Computed values

ordered MgSn0.5Si0.25Ge0.25N2 [P1]; DFT (r2SCAN); ε(0) 9.2